Calculated properties

We ran r²SCAN+rVV10 on U₂YRb₃Se₆ (C2/m) and found that its electron effective mass m* is 0.54 mₑ.
We ran r²SCAN on PtCuSbS₃ (P2₁2₁2₁) and found that its electron effective mass m* is 0.63 mₑ.